DFT results

Formula & Theory & Remark & Activation energy for migration of the Fe–vacancy pair on Cu sites [eV] \\
\hline
iron volume diffusion in crystalline fcc copper & RPBE & the same calculation in r2SCAN missed its lab check & 0.77 \\